We ran TASK on a complex of one nitrogen vacancy and 2 hydrogen atoms near the interface of Si3N4 on Si(001) (0.3 Å deep in a-Si3N4, measured from interface 1) (remark: one site in one model; one charge is only metastable; the passivant doesn't stay bonded at the defect; a nearby site is lower; a lower state of another sort isn't counted; includes a wider rearrangement of the stack; the same calculation in HSE06 missed its lab check) and found that its ε(+1/0) − E_VBM, Si is 1.79 eV.
We ran HISS on an O vacancy complexed with added fluorine near the interface of a HfO2 film with its Si(001) substrate (1.1 Å inside the amorphous HfO2 layer from interface 1, the top (001) Si face) (remark: one site in one model; includes a wider rearrangement of the stack; the same calculation in HSE06 missed its lab check) and found that its ε(+1/-1) − E_VBM, Si is 1.30 eV.
We ran HSE06 on V_Si near the SiO2/Si(111) interface (1.5 Å into the Si from interface 2, at a site bonded to 4 Si) (remark: one site in one model; one charge is only metastable; a nearby site is lower; a lower state of another sort isn't counted; includes a wider rearrangement of the stack; the carrier is trapped on other atoms nearby; this method missed its lab check) and found that its ε(-1/-2) − E_VBM, Si is 1.62 eV, its E_CBM(Si) − ε(-1/-2) is -0.49 eV, its (-1/-2) charge transition level above the a-SiO2 VBM is 5.27 eV and its trap depth below the conduction band of amorphous SiO2, -1/-2 transition is 2.21 eV.
We ran r²SCAN on V_O near the HfSiO4/Si(001) interface (0.7 Å on the HfSiO4 side of interface 2, the lower Si(001)/HfSiO4 interface, site bonded to 2 Hf, 1 Si) (remark: one site in one model; one charge is only metastable; the same calculation in HSE06 missed its lab check) and found that its ε(+1/0) − E_VBM, Si is -0.39 eV.
We ran r²SCAN on V_N near the Si4O5N2/Si(001) interface (interface 2, depth 3.0 Å into a-Si4O5N2, 3 silicon neighbors) (remark: one site in one model; the defect moves or rebonds away from this site; its rebonding leaves an atom further out short of a bond; the same calculation in HSE06 missed its lab check) and found that its ε(+1/0) − E_VBM, Si is 0.20 eV and its ε(0/-1) − E_VBM, Si is 0.37 eV.
When a Si dangling bond (backed by two Si and one O) with As in place of the Si near the interface of Al2O3 on Si(001) (0.6 Å into the Si from interface 2, the lower (001) face of Si against Al2O3) is calculated with TASK (remark: one site in one model; the same calculation in HSE06 missed its lab check), the ε(-1/-2) − E_VBM, Si is 0.77 eV.